First-principles data

Li5TaO5 (space group C2/m), (010) surface, ending in Li5TaO5 over Li5TaO5, from the bulk band edges by HSE06 -> electron affinity 1.13 eV
Sr3ZnPtO6 (strontium zinc platinum oxide) (space group R-3c, no. 167), (11-20) surface, 2 Sr termination above 2 O, from the bulk band edges by HSE06 -> electron affinity -0.49 eV
orthorhombic barium digermanide, (100) surface, Ba termination above Ge, from the bulk band edges by HSE06 -> electron affinity 2.44 eV
Mg3HgSe4 (space group P-43m), (110) surface, ending in MgHgSe2 over Mg2Se2, from the bulk band edges by HSE06 -> electron affinity 4.44 eV
Y7ScO12 (yttrium scandium oxide) (space group C2/c, no. 15), (110) surface, YO3 termination above Y2O3, from the bulk band edges by r2SCAN -> electron affinity 0.52 eV
Hf7ZrO16 (space group I-4m2), (112) surface, ending in half a plane of O over half a plane of Hf, half a plane of O and 4 O, from the bulk band edges by HSE06 -> electron affinity 1.22 eV
AgHg2InS4 (silver mercury indium sulfide) (space group I-42m, no. 121), (110) surface, a half layer of Hg2S2 termination above AgInS2, from the bulk band edges by r2SCAN+rVV10 -> electron affinity 5.75 eV
Sr2InIrO6 (space group P21/c), (001) surface, ending in Sr2O2 over 2 O, from the bulk band edges by HSE06 -> electron affinity 2.34 eV